| compound | space group | case | theory | remark | result |
|---|---|---|---|---|---|
| β-Si3N4(0001) slab terminated by 6.0 NH2 and 6.0 NH per square nanometer of surface | - | surface N atom (bonded to 2 H and 2 Si; donating 2 H bonds to N; 1.4 Å below the adsorbate-free surface's top heavy atom) beside the adsorbed product of the step N-H* + WF6 → N-WF5* + HF, coverage 0.67 per nm² | HSE06 ΔSCF on r²SCAN+rVV10 geometries | its lab check passed, but had no case like this; the product may have lower forms | core-level N 1s binding energy (from the vacuum level of the adsorbate-free surface, calibrated to one measured line) 403.02 eV; core-level N 1s binding-energy shift (relative to the substrate's own line) 2.58 eV |
| gas-phase reaction MoF2(OH)3 → MoF(OH)3 + F | - | - | a collision-limit estimate on ωB97M-V//PBE0-D3(BJ) | not checked against measurements | log10 of an upper bound on the high-pressure rate constant in s⁻¹ (200 °C) -29.6; log10 of an upper bound on the high-pressure rate constant in s⁻¹ (300 °C) -21.5; log10 of an upper bound on the high-pressure rate constant in s⁻¹ (400 °C) -15.7 |
| (0001) surface of rhenium carrying 1.0 O per nm² on the terrace | - | etch step *ReO2 + *O → ReO3(g) (the Re is an adatom, and takes O from the terrace), 1.05 nm² cell | rev-vdW-DF2//r²SCAN+rVV10 | not checked against measurements | reaction energy (to the adsorbed products, before desorption) 0.69 eV; reaction energy (to the adsorbed product in its lowest form found) 0.71 eV |
| NiCl2(10-14) surface | - | reaction Ni* + Cl* + HCOOH(g) → Ni(HCOO)* + HCl(g) at a top Ni atom (originally bonded to 5 Cl), 1.44 nm² cell | ωB97M-V//r²SCAN+rVV10 | not checked against measurements | reaction energy of the ligand's uptake 0.36 eV |
| polar orthorhombic (Pca21) ZrO2 with Y on 6.25% of the cation sites and compensating vacancies on 1.56% of the O sites | - | (111) film at 0% biaxial strain, one quasi-random Zr30Y2O63 cell, single domain, axis 1 the long one and 3 along the polarization as counted from fluorite | DFT-LDA | not checked against measurements | elastic constant C44 80 GPa; elastic constant C55 80 GPa; elastic constant C66 114 GPa |
| splitting of chemisorbed CH3C(CH)NH2 into adsorbed CH3C(CH)NH and a hydrogen adatom on Si-terminated CoSi2(111) | - | - | RPBE//rev-vdW-DF2 | not checked against measurements | reaction energy (each species adsorbed separately) -0.57 eV |
| RuCp2 adsorbed on hydroxylated anatase TiO2(001), with 4.7 terminal OH per nm² | - | coverage 0.78 per nm², intact | r²SCAN+rVV10 | the real surface's reconstruction is left out | shortest bond from adsorbate Ru to surface H 2.39 Å; largest change in Ru-C bond length on adsorption 0.020 Å |
| amorphous HfO2 | - | one Ar atom, at one cell's bottleneck, in a ring of 5 Hf and 5 O atoms, centred 1.43 Å from the nearest atom of the undisturbed glass, closest contact Ar to O 2.46 Å | r²SCAN+rVV10 | a learned potential made the glass; bonds of the glass change | length of the hop over the barrier 3.3 Å; largest net move of an atom of the glass in the hop over the barrier 1.4 Å; barrier of that single hop from its shallower side (at coarser settings) 0.24 eV; barrier of that single hop from its deeper side (at coarser settings) 2.57 eV |
| bare RuAl(110) | - | C atom (bonded to 3 H and Si) of intact adsorbed SiMeCl3, coverage 1.00 per nm² | r²SCAN+rVV10 | at best metastable, as a reacted form is lower | bond length C-H 1.09 Å; bond length C-Si 1.83 Å; height above the adsorbate-free surface's top heavy atom 3.7 Å |
| amorphous InGaZnO4 | - | O atom (bonded to 2 Ga and 1 Zn; 2.78 Å from the defect) at an O vacancy (charge +2; the missing O was bonded to 1 Ga and 2 Zn; nearest metals Zn at 2.0 Å, Zn at 2.0 Å, Ga at 2.6 Å, Ga at 2.9 Å and In at 3.7 Å) | LAK on r²SCAN geometries | such values missed their lab check; a learned potential made the glass; includes a lasting rearrangement of the glass | quadrupole coupling C_Q of ¹⁷O 4.12 MHz |
| the reaction cyclo[CCCH2CH2CHCHCH2CH]* → cyclo[CCCH2CH2CCHCH2CH]* + H* on Rh(211) | - | - | harmonic transition-state theory on r²SCAN+rVV10//rev-vdW-DF2 | the same calculation in rev-vdW-DF2 missed its lab check on barriers; the slab's lower magnetic state isn't used | log10 of the forward rate constant in s⁻¹ (200 °C) 6.7; log10 of the forward rate constant in s⁻¹ (300 °C) 7.8; log10 of the forward rate constant in s⁻¹ (400 °C) 8.7; log10 of the backward rate constant in s⁻¹ (300 °C, per site at unit coverages) 8.6 |
| antipolar orthorhombic (Pbca) ZrO2 with Yb on 18.8% of the cation sites and compensating vacancies on 4.69% of the O sites | - | stress-free, one quasi-random Zr26Yb6O61 cell | r²SCAN+rVV10 | a more distorted form of the stress-free antipolar phase is lower | mean Bader charge of Yb 2.21 e; mean Bader charge of Zr 2.68 e; mean Bader charge of O -1.36 e |
| dissociation of adsorbed CH3C(C)NC into adsorbed CH2C(C)NC and H on the Co/Si-terminated CoSi(100) surface | - | - | optB88-vdW//rev-vdW-DF2 | not checked against measurements | reaction energy (each species adsorbed separately) 0.32 eV |
| amorphous Al2O3 with 7.2 F atoms/nm² | - | N atom (bonded to H and 2 C, and to Al of the surface) of intact adsorbed HNMe2, coverage 0.90 per nm² | r²SCAN ΔSCF on r²SCAN+rVV10 geometries | not checked against measurements; one small patch, and a learned potential made the glass; the surface is metastable, as it has a lower form | core-level N 1s binding-energy shift (relative to N bonded to H and 2 C in gaseous HNMe2) 2.37 eV; initial-state part of the N 1s shift (relative to N bonded to H and 2 C in gaseous HNMe2) 3.44 eV; final-state (screening) part of the N 1s shift (relative to N bonded to H and 2 C in gaseous HNMe2) -1.07 eV |
| Hf + Ir system (two neutral atoms in free space) | - | lowest electronic state found, spin-unrestricted | scalar-relativistic r²SCAN | - | expectation value of S² (0.45 Å apart) 0.75; expectation value of S² (0.5 Å apart) 0.75; expectation value of S² (0.6 Å apart) 1.76; expectation value of S² (0.7 Å apart) 3.75; expectation value of S² (0.8 Å apart) 3.75; expectation value of S² (0.9 Å apart) 3.75 |
| Ru(0001)-(2×2) with 0.25 ML of O in hcp sites | - | Cl atom (bonded to 3 Ru of the surface) of reacted HCl (split into Cl (on Ru) and H (on Ru)), coverage 0.99 per nm² | PBEsol ΔSCF on r²SCAN+rVV10 geometries | not checked against measurements; other products may be lower | core-level Cl 2p3/2 binding-energy shift (relative to Cl bonded to H in gaseous HCl, after adding the adsorbate-free surface's work function) -3.43 eV |
| YCuSb2 | P4/nmm | r2SCAN structure | LAK + Boltzmann transport with a constant relaxation time | the same calculation in r2SCAN missed its lab check on Hall coefficients for a constant mean free path; the mean Hall coefficient's sign depends on the scattering that is assumed; so anisotropic that a polycrystal's value can lie far from the mean | ordinary weak-field Hall coefficient at 295 K (negative if electron-like) (field along a) -4.69 ×10⁻¹⁰ m³/C; ordinary weak-field Hall coefficient at 295 K (negative if electron-like) (field along c) 1.10 ×10⁻¹⁰ m³/C; ordinary weak-field Hall coefficient at 295 K (negative if electron-like) (averaged over directions) -2.76 ×10⁻¹⁰ m³/C |
| clean GaN(10-10) | - | neutral S atom on N's site, 1.32 nm² cell | rev-vdW-DF2//r²SCAN+rVV10 | r2SCAN+rVV10 missed its lab check; the reference has a trapped carrier, so it depends on that one's depth | segregation energy from the sixth atomic layer to the top atomic layer (negative if favourable) -2.62 eV; segregation energy from the sixth atomic layer to the second atomic layer (negative if favourable) -0.75 eV; segregation energy from the sixth atomic layer to the third atomic layer (negative if favourable) -0.73 eV; segregation energy from the sixth atomic layer to the fourth atomic layer (negative if favourable) -0.20 eV |
| polar o-HfO2 with 3.12% of the cations replaced by Ni and 1.56% of the O sites left vacant as compensation | - | stress-free, one quasi-random Hf31NiO63 cell, uniform polarization reversal with the polar and spacer layers swapping roles | DFT-LDA | the same calculation in r2SCAN+rVV10 missed its lab check; another path to the same state is lower; real films switch at far lower fields | intrinsic coercive field from the path's steepest slope (forward) 23.0 MV/cm; intrinsic coercive field from the path's steepest slope (backward) 19.5 MV/cm |
| parallel-plate capacitor of wurtzite-type Al0.67Sc0.33N(0001) with both Mo(110) plates grounded | - | 8 cation planes thick, ordered alloy with zigzag chains of the rarer cation, bcc Mo strained to fit the film, abrupt single-domain model, with 2/3 N added for each outermost cation at its top interface, at the top electrode | r²SCAN+rVV10 | this method missed its lab check; an electrode reconstructed; includes any change in the interface's bonding | change in the electron barrier on polarization switching (pointing away from the electrode minus toward it) 0.14 eV; change in the electron barrier on polarization switching (pointing away from the electrode minus toward it, scaled to a thick film) 0.14 eV; effective screening length 0.006 Å |
| a free-standing (10-10) film of 3 cation layers cut from wurtzite (P63mc) GaN | - | bare | one-shot HSE06 on r²SCAN+rVV10 orbitals and geometries | not checked against measurements; the k-mesh can miss a band edge | electron affinity (from the bulk band edge, mean of both faces) 3.51 eV |
| gaseous SiCl3(CHCH2CH3) | - | - | ωB97M-V//ωB97X-D3(BJ) | - | ground-state spin multiplicity 2 |
| the reaction BH2OCH(CH2N(CH3)2)(CH3)* → BHOCH(CH2N(CH3)2)(CH3)* + H* on Cu(111) | - | - | rev-vdW-DF2 | not checked against measurements | reaction energy (each species adsorbed separately) 0.01 eV |
| H_i in a-In-Ga-Zn-O (In:Ga:Zn = 2:1:1) | - | mean over samples | DD-PBE0 + transition-state theory with r²SCAN prefactors | a learned potential made the glass; the activation energy is too high, to judge by measurements | log10 of the defect's diffusivity in cm²/s (at 100 °C, Fermi level at the conduction band minimum, with trapping at charge -1) -18.8; log10 of the defect's diffusivity in cm²/s (at 200 °C, Fermi level at the conduction band minimum, with trapping at charge -1) -15.1; log10 of the defect's diffusivity in cm²/s (at 300 °C, Fermi level at the conduction band minimum, with trapping at charge -1) -12.7; log10 of the defect's diffusivity in cm²/s (at 400 °C, Fermi level at the conduction band minimum, with trapping at charge -1) -11.0 |